AgAuBi$_2$Sn$_6$ in P2 / DFT (PBEsol) / density: 9.203 g/cm³ / mean distance to the nearest neighbour: 2.874 Å / lattice constant a: 6.625 Å / lattice constant b: 6.603 Å / lattice constant c: 6.715 Å / β of the conventional cell: 118.2 °